According to PBE, Al3GaN4 (P6_3mc, No. 186) (remark: doubtful: it includes the strain energy of another functional's geometry) has a formation energy of -1.29 eV atom⁻¹.
According to PBE, a neutral cadmium vacancy (VCd) in Al2Cd (I4/mmm, No. 139) (27-atom simulation cell, Cd-rich chemical potentials) has a formation energy E_f of 0.43 eV.
At the LDA level, Al8Te2Se3S3 (P3m1, No. 156) shows a formation energy of -0.68 eV atom⁻¹.
At the PBE level, the (0001) surface plane of hexagonal tantalum disilicide (t_film = 13.1 Å) shows a calculated band gap of 0.00 eV. In the lab, bulk TaSi2 (P6222) shows a band gap of 0 eV (a metal, no gap).
According to HSE06@PBE, a two-dimensional crystal of W2MoS4Se2 (Cm, No. 8) (1 monolayer) has an EA of 3.53 eV.
At the rigid-ion Morse (force field) level, titanium orthosilicate (Cmmm, No. 65) (remark: without LO-TO splitting) shows a top zone-centre optical mode of 953 1/cm.
At the PBEsol level, the (100) surface of HfO2 (P42/nmc) (5.4 Å film) shows an EA of 2.22 eV. In experiments on HfO2 (phase not stated), the electron affinity is 2.5 eV.
According to HSE06, the (11-20) surface plane of YInTeSe (R3m, No. 160) (t_film = 6.3 Å) has a VBM depth below vacuum of 4.58 eV.